Calculated properties

Crystal & Space group & Case & Method & Volume [Å³ per atom] \\
\hline
ordered Al$_2$SnTe$_{0.5}$S$_{0.5}$ & I$\bar{4}$ & - & PBEsol & 27.2 \\
NiCuIn$_4$ & P4/mmm & at 6 GPa & PET-MAD-S 1.6 (machine-learned potential) & 18.8 \\
CaCuAl & P$\bar{6}$2m & - & r²SCAN+SOC & 19.8 \\
CoCu$_2$Pd$_2$ & P3m1 & at 16 GPa & PBEsol & 12.7 \\
Mg$_2$AgZn$_3$ & R$\bar{3}$m & - & PBEsol & 16.4 \\
Ca$_6$PtAg & Amm2 & - & PBEsol & 31.0 \\
Cu3Au-type PtNi$_3$ & - & -1% biaxial strain in the (110) plane & r²SCAN & 11.8 \\
Ga$_2$Al$_2$N$_3$As & P3m1 & - & PBEsol & 13.2 \\